4H-silicon carbide, substitutional vanadium on the C site, 4H polytype, quasi-cubic (k) C site, neutral, 3 unpaired electrons, V relaxed off the site, like an interstitial beside a vacancy, 1e20 defects/cm³ by r2SCAN + T-matrix and Boltzmann transport (remark: this method missed its lab check; leaves out scattering by the defect's spin or reorientation) → in-plane (⊥ c) lattice thermal conductivity at room temperature 174 W/(m·K), lattice thermal conductivity along the c axis at room temperature 162 W/(m·K)
alpha-beryllia, substitutional P on the Be site (PBe), charge +3, no free-carrier scattering, 1e20 defects/cm³, averaged over directions by HSE06 (partly with r2SCAN force constants) + T-matrix and Boltzmann transport (remark: the same calculation in r2SCAN missed its lab check on dopants that give free carriers; from a small supercell, whose images affect the defect strongly; the force constants are rough) → lattice thermal conductivity κ_L at room temperature in the mass-only approximation for defect scattering 236 W/(m·K)
periclase (magnesia), substitutional Na on the Mg site (NaMg), charge -1, no free-carrier scattering by HSE06 (partly with r2SCAN force constants) + T-matrix and Boltzmann transport (remark: the same calculation in r2SCAN missed its lab check on dopants that give free carriers; the defect's scattering is probably a little low) → κ_ph (T = 300 K, n_def = 1 × 10¹⁷ cm⁻³) 54.9 W/(m·K), κ_L at room temperature with 1 × 10¹⁸ defects/cm³ 54.8 W/(m·K), κ_lat(300 K) at a defect concentration of 1×10¹⁹ cm⁻³ 54.4 W/(m·K), lattice thermal conductivity (LTC) with 1 × 10^20 defects/cm^3 at room temperature 51.1 W/(m·K), lattice thermal conductivity at room temperature for a defect concentration of 1 × 10²¹ cm⁻³ 36.8 W/(m·K)
monoclinic hafnium dioxide (P21/c), substitutional Sc on the Hf site (ScHf), charge -1, no free-carrier scattering, 1e20 defects/cm³, averaged over directions by HSE06 (partly with r2SCAN force constants) + T-matrix and Boltzmann transport (remark: the same calculation in r2SCAN missed its lab check on dopants that give free carriers; the defect's scattering is probably a little low; the host's anharmonic force constants fit less well than usual) → κ_L (300 K, defect IFC perturbation only) 12.6 W/(m·K)
alpha-Al2O3 (R-3c), V on Al's site, charge -1, 3 unpaired electrons, no free-carrier scattering, averaged over directions by r2SCAN + T-matrix and Boltzmann transport (remark: this method missed its lab check on dopants that give free carriers; the defect's scattering is probably a little low; leaves out scattering by the defect's spin or reorientation) → κ_ph (T = 300 K, n_def = 1 × 10¹⁷ cm⁻³) 39.5 W/(m·K), κ_L at room temperature with 1 × 10¹⁸ defects/cm³ 39.5 W/(m·K), κ_lat(300 K) at a defect concentration of 1×10¹⁹ cm⁻³ 38.9 W/(m·K), lattice thermal conductivity (LTC) with 1 × 10^20 defects/cm^3 at room temperature 34.7 W/(m·K), lattice thermal conductivity at room temperature for a defect concentration of 1 × 10²¹ cm⁻³ 22.2 W/(m·K)
wurtzite GaN (P63mc), Hf on Ga's site, charge +1, no free-carrier scattering, 1e20 defects/cm³, averaged over directions by PBEsol (partly with r2SCAN force constants) + T-matrix and Boltzmann transport (remark: the same calculation in r2SCAN missed its lab check on dopants that give free carriers; from a small supercell, whose images affect the defect strongly) → lattice thermal conductivity κ_L at room temperature in the mass-only approximation for defect scattering 112 W/(m·K)
zincblende gallium(III) arsenide, substitutional Gd on the Ga site (GdGa), neutral by PBEsol (partly with r2SCAN force constants) + T-matrix and Boltzmann transport (remark: the same calculation in r2SCAN missed its lab check; from a small supercell, whose images affect the defect strongly) → κ_ph (T = 300 K, n_def = 1 × 10¹⁷ cm⁻³) 35.7 W/(m·K), κ_L at room temperature with 1 × 10¹⁸ defects/cm³ 34.4 W/(m·K), κ_lat(300 K) at a defect concentration of 1×10¹⁹ cm⁻³ 28.0 W/(m·K), lattice thermal conductivity (LTC) with 1 × 10^20 defects/cm^3 at room temperature 16.1 W/(m·K), lattice thermal conductivity at room temperature for a defect concentration of 1 × 10²¹ cm⁻³ 6.73 W/(m·K)
ZB indium(III) phosphide, interstitial H atom (H_i), charge -1, no free-carrier scattering, 1e20 defects/cm³ by r2SCAN + T-matrix and Boltzmann transport (remark: this method missed its lab check on dopants that give free carriers; the defect's scattering is probably a little low; rough, as an atom is too loosely held to be harmonic) → κ_L (300 K, massless defect, IFC perturbation only) 19.3 W/(m·K)
wurtzite aluminum nitride, substitutional Ni on the Al site (NiAl), neutral, 3 unpaired electrons, averaged over directions by PBEsol (partly with r2SCAN force constants) + T-matrix and Boltzmann transport (remark: the same calculation in r2SCAN missed its lab check; leaves out scattering by the defect's spin or reorientation) → κ_ph (T = 300 K, n_def = 1 × 10¹⁷ cm⁻³) 312 W/(m·K), κ_L at room temperature with 1 × 10¹⁸ defects/cm³ 307 W/(m·K), κ_lat(300 K) at a defect concentration of 1×10¹⁹ cm⁻³ 271 W/(m·K), lattice thermal conductivity (LTC) with 1 × 10^20 defects/cm^3 at room temperature 163 W/(m·K), lattice thermal conductivity at room temperature for a defect concentration of 1 × 10²¹ cm⁻³ 64.2 W/(m·K)
zincblende indium(III) arsenide, substitutional Sn on the In site (SnIn), charge +1, no free-carrier scattering, 1e20 defects/cm³ by r2SCAN + T-matrix and Boltzmann transport (remark: this method missed its lab check on dopants that give free carriers; the defect's scattering is probably a little low; the host's gap nearly or wholly closes in this functional) → phonon thermal conductivity at room temperature with mean free paths limited to 20 nm by boundary scattering 3.17 W/(m·K), phonon thermal conductivity at room temperature with mean free paths limited to 100 nm by boundary scattering 7.08 W/(m·K), phonon thermal conductivity at room temperature with mean free paths limited to 1000 nm by boundary scattering 14.8 W/(m·K)
rutile SnO2 (P42/mnm), As on Sn's site, charge +1, no free-carrier scattering, 1e20 defects/cm³ by HSE06 (partly with r2SCAN force constants) + T-matrix and Boltzmann transport (remark: the same calculation in r2SCAN missed its lab check on dopants that give free carriers; the defect's scattering is probably a little low) → in-plane (⊥ c) lattice thermal conductivity at room temperature 35.3 W/(m·K), lattice thermal conductivity along the c axis at room temperature 52.0 W/(m·K)
cubic boron arsenide (F-43m), substitutional F on the As site (FAs), charge -1, 1 unpaired electron, F relaxed off the site, no free-carrier scattering by r2SCAN + T-matrix and Boltzmann transport (remark: this method missed its lab check on dopants that give free carriers; leaves out scattering by the defect's spin or reorientation) → κ_ph (T = 300 K, n_def = 1 × 10¹⁷ cm⁻³) 1400 W/(m·K), κ_L at room temperature with 1 × 10¹⁸ defects/cm³ 1080 W/(m·K), κ_lat(300 K) at a defect concentration of 1×10¹⁹ cm⁻³ 397 W/(m·K), lattice thermal conductivity (LTC) with 1 × 10^20 defects/cm^3 at room temperature 105 W/(m·K)
beta-silicon nitride, substitutional Be on the Si site (BeSi), charge -2, no free-carrier scattering, 1e20 defects/cm³, averaged over directions by HSE06 (partly with r2SCAN force constants) + T-matrix and Boltzmann transport (remark: the same calculation in r2SCAN missed its lab check on dopants that give free carriers; the defect's scattering is probably a little low; the change in the bonds probably reaches beyond the atoms calculated; this method makes the pure crystal's conductivity far too high) → phonon thermal conductivity at room temperature with mean free paths limited to 20 nm by boundary scattering 21.9 W/(m·K), phonon thermal conductivity at room temperature with mean free paths limited to 100 nm by boundary scattering 52.2 W/(m·K), phonon thermal conductivity at room temperature with mean free paths limited to 1000 nm by boundary scattering 108 W/(m·K)
cubic diamond (carbon), substitutional Ca atom (CaC), charge -2, no free-carrier scattering by r2SCAN + T-matrix and Boltzmann transport (remark: this method missed its lab check on dopants that give free carriers) → κ_ph (T = 300 K, n_def = 1 × 10¹⁷ cm⁻³) 2330 W/(m·K), κ_L at room temperature with 1 × 10¹⁸ defects/cm³ 2200 W/(m·K), κ_lat(300 K) at a defect concentration of 1×10¹⁹ cm⁻³ 1490 W/(m·K), lattice thermal conductivity (LTC) with 1 × 10^20 defects/cm^3 at room temperature 462 W/(m·K)
zinc-blende AlP (F-43m), Sb on P's site, neutral, 1e20 defects/cm³ by HSE06 (partly with r2SCAN force constants) + T-matrix and Boltzmann transport (remark: the same calculation in r2SCAN missed its lab check) → phonon thermal conductivity at room temperature with mean free paths limited to 20 nm by boundary scattering 10.9 W/(m·K), phonon thermal conductivity at room temperature with mean free paths limited to 100 nm by boundary scattering 21.1 W/(m·K), phonon thermal conductivity at room temperature with mean free paths limited to 1000 nm by boundary scattering 32.2 W/(m·K)
BN (F-43m), As on B's site, charge +1, 1 unpaired electron, no free-carrier scattering, 1e20 defects/cm³ by PBEsol (partly with r2SCAN force constants) + T-matrix and Boltzmann transport (remark: the same calculation in r2SCAN missed its lab check on dopants that give free carriers; leaves out scattering by the defect's spin or reorientation; from a small supercell, whose images affect the defect strongly) → lattice thermal conductivity κ_L at room temperature in the mass-only approximation for defect scattering 362 W/(m·K)